Computed values

## hafnon (HfSiO₄), oxygen divacancy (VO–VO), charge -3, spin 1/2, about C1 symmetry, nucleus: Si with 3 O at 1.71 to 1.75 Å, 2.66 Å from the atom with the most spin
hybrid DFT (HSE06) results
∫(ρ↑ − ρ↓) dV over the atom's Voronoi cell: 0.112 electrons
local s-channel spin population (PAW-sphere projection): -0.005 electrons
atomic p spin population ρ_p (PAW sphere): 0.012 electrons
d-orbital spin population in the atom's PAW sphere: 0.015 electrons

## anatase (TiO₂), copper atom occupying a titanium lattice site (CuTi), charge -2, spin 1/2, about C2v symmetry, nucleus: Ti with 6 O at 1.83 to 2.02 Å, 2.99 Å from the atom with the most spin, mean of 4 alike
PBEsol on HSE06 geometries results
∫(ρ↑ − ρ↓) dV over the atom's Voronoi cell: -0.001 electrons

## alpha-quartz SiO₂ [P3₂21], gold atom occupying a silicon lattice site (AuSi), charge -2, spin 1/2, about C1 symmetry, nucleus: Si with 4 O at 1.56 to 1.65 Å, 3.35 Å from the atom with the most spin
PBEsol on HSE06 geometries results
∫(ρ↑ − ρ↓) dV over the atom's Voronoi cell: 0.009 electrons

## β-Si₃N₄ [P6₃/m], nitrogen vacancy neighboring antisite silicon on the nitrogen sublattice (VN–SiN), charge -3, spin 1/2, on the N site with 3 Si at a mean 1.74 Å and the N site with 3 Si at a mean 1.74 Å, about C1 symmetry, nucleus: Si with 3 N at 1.74 to 1.79 Å and 1 Si at 2.20 Å, 4.74 Å from the atom with the most spin
PBEsol on HSE06 geometries results
∫(ρ↑ − ρ↓) dV over the atom's Voronoi cell: 0.046 electrons

## Si-I, rhenium at an interstitial site (Reᵢ), charge 0, spin 1/2, about D2 symmetry, nucleus: Si with 4 Si at 2.35 to 2.39 Å and 1 Re at 2.72 Å, 2.72 Å from the atom with the most spin, mean of 2 alike, the higher in isotropic coupling's size of 2 such
r²SCAN on HSE06 geometries results
remark: sensitive to the k-mesh
∫(ρ↑ − ρ↓) dV over the atom's Voronoi cell: 0.005 electrons

## diamond-cubic Ge, divacancy (VGe–VGe), at the measured lattice, charge -3, spin 1/2, about C1 symmetry, nucleus: Ge with 3 Ge at 2.49 to 2.53 Å, 4.28 Å from the atom with the most spin
hybrid DFT (HSE06) results
remark: probably depends on the cell's size; sensitive to the k-mesh
∫(ρ↑ − ρ↓) dV over the atom's Voronoi cell: -0.037 electrons
local s-channel spin population (PAW-sphere projection): -0.011 electrons
atomic p spin population ρ_p (PAW sphere): -0.013 electrons

## monoclinic HfO2 [P21/c], C on O's site next to a vacancy of O, charge +1, spin 1/2, on the O site with 4 Hf at a mean 2.20 Å and the O site with 3 Hf at a mean 2.08 Å, about C1 symmetry, nucleus: Hf with 6 O at 2.05 to 2.23 Å and 1 C at 2.34 Å, 2.34 Å from the atom with the most spin
DD-PBE0 on HSE06 geometries results
remark: this charge is never the stable one
∫(ρ↑ − ρ↓) dV over the atom's Voronoi cell: 0.048 electrons

## cubic GaAs, nitrogen at an interstitial site (Nᵢ), charge 0, spin 1/2, about C2v symmetry, nucleus: Ga with 4 As at 2.41 to 2.44 Å, 2.41 Å from the atom with the most spin, mean of 2 alike
PBEsol on HSE06 geometries results
∫(ρ↑ − ρ↓) dV over the atom's Voronoi cell: 0.009 electrons

## 4H-SiC, fluorine at an interstitial site neighboring a carbon interstitial (Fᵢ–Cᵢ), 4H polytype, charge -2, spin 1/2, about Cs symmetry, nucleus: C with 1 C at 1.45 Å and 3 Si at 1.80 to 1.93 Å, part of the defect and with the most spin, mean of 2 alike
r²SCAN on HSE06 geometries results
∫(ρ↑ − ρ↓) dV over the atom's Voronoi cell: 0.283 electrons

## sinoite (Si₂N₂O), hydrogen at an interstitial site neighboring the silicon vacancy (Hᵢ–V(Si)), charge -2, spin 1/2, about C1 symmetry, nucleus: Si with 1 O at 1.63 Å and 3 N at 1.70 to 1.75 Å, 1.7 Å from the atom with the most spin
hybrid DFT (HSE06) results
∫(ρ↑ − ρ↓) dV over the atom's Voronoi cell: 0.016 electrons
local s-channel spin population (PAW-sphere projection): -0.003 electrons
atomic p spin population ρ_p (PAW sphere): -0.003 electrons
d-orbital spin population in the atom's PAW sphere: 0.012 electrons

## rutile SnO₂, oxygen vacancy (VO), charge +1, spin 1/2, about C2v symmetry, nucleus: Sn with 6 O at 2.05 to 2.08 Å, 3.78 Å from the atom with the most spin, mean of 2 alike
hybrid DFT (HSE06) results
∫(ρ↑ − ρ↓) dV over the atom's Voronoi cell: 0.002 electrons
local s-channel spin population (PAW-sphere projection): 0.004 electrons

## HfZrO4 [Pc], vacancy of O, polar orthorhombic phase, Hf and Zr in alternate (001) planes, charge -1, spin 1/2, on the O site with 2 Hf and 2 Zr at a mean 2.19 Å, about C1 symmetry, nucleus: Zr with 6 O at 2.10 to 2.42 Å, with the most spin
DD-PBE0 on HSE06 geometries results
∫(ρ↑ − ρ↓) dV over the atom's Voronoi cell: 0.291 electrons

## α-Al₂O₃, lanthanum atom occupying an aluminum lattice site (LaAl), charge +2, spin 1, about C1 symmetry, nucleus: La with 10 O at 2.13 to 3.02 Å, part of the defect, 4.14 Å from the atom with the most spin
r²SCAN on HSE06 geometries results
∫(ρ↑ − ρ↓) dV over the atom's Voronoi cell: 0.058 electrons

## monoclinic ZrO2 [P21/c], vacancy of O next to a vacancy of Zr, charge -3, spin 1/2, on the O site with 3 Zr at a mean 2.09 Å, about C1 symmetry, nucleus: Zr with 7 O at 2.06 to 2.28 Å, 3.39 Å from the atom with the most spin
hybrid DFT (HSE06) results
∫(ρ↑ − ρ↓) dV over the atom's Voronoi cell: 0.011 electrons
local s-channel spin population (PAW-sphere projection): 0.003 electrons
d-orbital spin population in the atom's PAW sphere: 0.009 electrons

## zinc-blende SiGe [F-43m], C on Si's site next to a vacancy of Si, an ordered alloy, charge +1, spin 1/2, about Cs symmetry, nucleus: Si with 4 Ge at 2.40 to 2.41 Å, 6.12 Å from the atom with the most spin, mean of 2 alike
DD-PBE0 on HSE06 geometries results
remark: sensitive to the k-mesh
∫(ρ↑ − ρ↓) dV over the atom's Voronoi cell: 0.013 electrons